Computed values

With r2SCAN meta-GGA, we obtain for YPtAl₄ (No. 63) a G-modulus of 58.4 GPa, a tensile modulus of 147 GPa, a Poisson coefficient of 0.26, a D_calc of 5.92 g/cm³, a bulk modulus B of 103 GPa and a universal anisotropy of 0.39.
When Ti2S3 (hexagonal) is measured, the density is 3.56 g/cm³. With r2SCAN meta-GGA, we obtain for Ti2S3 (P21/m) a G-modulus of 48.0 GPa, a tensile modulus of 118 GPa, a Poisson coefficient of 0.23, a D_calc of 3.56 g/cm³, a bulk modulus B of 70.2 GPa and a universal anisotropy of 0.76.
Calculations on Bi₆FeNb₃O₁₈ (No. 1) with r²SCAN+U yield a G-modulus of 49.1 GPa, a tensile modulus of 120 GPa, a Poisson coefficient of 0.22, a D_calc of 8.12 g/cm³, a bulk modulus B of 71.7 GPa and a universal anisotropy of 0.50.
With r2SCAN meta-GGA, we obtain for Zr10BSb6 (P-31m) a G-modulus of 62.8 GPa, a tensile modulus of 161 GPa, a Poisson coefficient of 0.28, a D_calc of 7.63 g/cm³, a bulk modulus B of 121 GPa and a universal anisotropy of 0.54.